First-principles data

Calculations on CsCdTlCl6 in P312, No. 149 with hybrid DFT (HSE06) (remark: without LO-TO splitting) yield a highest-frequency Γ mode without LO–TO splitting of 252 cm⁻¹.

Calculations on MoRh5 in P-62m, No. 189 with DFT-PBEsol yield an intrinsic resistivity at 300 K of 15.6 μΩ cm.

Calculations on Hf4NiZn in Cmmm, No. 65 (at the lattice parameters of Hf4PdZn) with DFT-PBEsol yield a lowest zone-center optical phonon frequency (negative if imaginary) of 22.56 cm⁻¹.

Calculations on C15 TiCo2 with PET-MAD-S 1.6 (machine-learned potential) (remark: without LO-TO splitting) yield a highest-frequency Γ mode without LO–TO splitting of 401 cm⁻¹.

Calculations on Zr4Ag in I4/mmm, No. 139 with EAM (force field) yield a volume of 22.1 A^3/atom.

Calculations on Rb2AuCuSe2 in C2/m (+2% uniaxial strain along [001]) with DFT-PBEsol yield an elastic strain energy of 1.581 meV per atom and a σ_uniaxial (tensile > 0) of 0.728 GPa.

With PET-OMat-S+D3(BJ) (machine-learned potential), we obtain for LiZnN in F-43m (+0.5% uniaxial strain along [111]) an elastic strain energy of 0.127 meV per atom and a σ_uniaxial (tensile > 0) of 0.884 GPa.

With hybrid DFT (HSE06), we obtain for Zr2TaVN4 in P3m1, No. 156 (remark: doubtful: it includes the strain energy of another functional's geometry) an E_f of -1.37 eV/atom.

With CHGNet 0.3.0+D3(BJ) (machine-learned potential), we obtain for AlSiCN in P3m1 (-1.2% biaxial strain in the (0001) plane) a volume of 10.1 A^3/atom.

With hybrid DFT (HSE06), we obtain for Li2MgZnN2 in R3m, No. 160 a computed lowest direct band-gap energy E_dir of 2.562 eV.

With DD-RSH-CAM, we obtain for Na4LiI5 in Immm, No. 71 a computed bandgap energy of 5.97 eV.

Calculations on InGaNAs in R3m, No. 160 with MACE-MPA-0 (machine-learned potential) yield an E_f of -0.01 eV/atom.

Calculations on Ba3SrO4 in Cmmm, No. 65 with DFT (r2SCAN) yield a lowest zone-center optical phonon frequency (negative if imaginary) of 63.68 cm⁻¹.

Calculations on TaCuGaAl in Pmmm, No. 47 with N12 yield a ν (Hill average) of 0.247, a longitudinal wave speed cL in a polycrystal of 5.385 km/s, a transverse elastic wave velocity in the polycrystal of 3.119 km/s and an elastic Debye temperature θD of 423.1 K.

Calculations on CaZn3O4 in R-3m, No. 166 with PBEsol on HSE06 bands+SOC yield a one-third of the trace of the electron mobility tensor at 300 K of 228.5 cm² V⁻¹ s⁻¹, a basal-plane electron mobility at 300 K of 232.0 cm² V⁻¹ s⁻¹ and an electron mobility along the c axis at 300 K of 221.5 cm² V⁻¹ s⁻¹.

With DFT-PBEsol, we obtain for vacancy-ordered double perovskite cesium hexachlorotellurate an E_f of -1.39 eV/atom.

Calculations on YSH in P-6m2, No. 187 (under biaxial strain of +1.6% in the (11-20) plane) with DFT (r2SCAN) yield an εzz (z normal to the (11-20) plane) of -0.690 %.

Calculations on In2Al2NP3 in Pmm2, No. 25 (uniaxially strained by -1.5% along [010]) with hybrid DFT (HSE06) yield a cell parameter a of 3.879 Å, a b lattice parameter of 7.547 Å, a c of 5.395 Å, a theoretical density of 4.106 g/cm^3, an average distance from each atom to its closest neighbor of 2.202 Å and a shortest bond length from P to its first coordination sphere of 2.358 Å.

With DFT (r2SCAN), we obtain for CMo2 in P-3m1, No. 164 a cell parameter a of 3.053 Å, a c of 4.642 Å, a theoretical density of 9.037 g/cm^3, an average distance from each atom to its closest neighbor of 2.111 Å and a mean nearest-neighbour (NN) distance of molybdenum for a coordination number of 3 of 2.111 Å. As measured, it has a = 3.002, c = 4.729 Å (Mo2C type, pseudohexagonal) and a density of 9.06 g/cm³ (Mo2C type, hexagonal, x-ray).

Calculations on MnWV4 in I-4m2, No. 119 with PBEsol+SOC yield a net magnetic moment μ of 0.29 Bohr magnetons per atom.

Calculations on tungsten monosulfide in P-6m2, No. 187 with DFT-PBEsol yield a bulk modulus K of 240 GPa.

With DFT (r2SCAN), we obtain for TaAuAl in P4/nmm, No. 129 an intrinsic resistivity at 300 K of 27.7 μΩ cm.

With DFT (r2SCAN), we obtain for LaSi2TaO8 in I-4m2 a lowest zone-center optical phonon frequency (negative if imaginary) of 95.70 cm⁻¹.

With hybrid DFT (HSE06), we obtain for CaMg2Al6C6 in P-31m, No. 162 a computed bandgap energy of 2.38 eV.

Calculations on Al2PAs in R-3m, No. 166 with PET-OMat-S (machine-learned potential) yield a bulk modulus K of 89 GPa.

With hybrid DFT (HSE06), we obtain for Si3CGe2 in I-4m2 (-1.2% uniaxial strain along [110]) a volume of 17.0 A^3/atom.

With DFT (r2SCAN), we obtain for Ca2PtSe in R-3m, No. 166 a volume of 25.5 A^3/atom.

With hybrid DFT (HSE06), we obtain for AgAl7 in P-1, No. 2 a computed bandgap energy of 0.00 eV.

Calculations on CdHgBi2As2 in Pm, No. 6 with DFT-PBEsol yield a bulk modulus K of 42 GPa.

Calculations on SrHfF6 in Fm-3m, No. 225 (at the lattice parameters of CaHfF6) with DFT (r2SCAN) yield a lowest zone-center optical phonon frequency (negative if imaginary) of -108.8 cm⁻¹, a mean high-frequency relative permittivity of 1.889, a direction-averaged n(0) of 1.375 and an optical birefringence (extraordinary minus ordinary) of 0.000.

Calculations on ZnAl2SeTe3 in P1, No. 1 (uniaxially strained by -1.5% along [001]) with r²SCAN+SOC yield an elastic strain energy of 1.220 meV per atom and a σ_uniaxial (tensile > 0) of -0.883 GPa.

With hybrid DFT (HSE06), we obtain for B3P2Sb in Imm2 (at 2 GPa) a computed bandgap energy of 1.18 eV.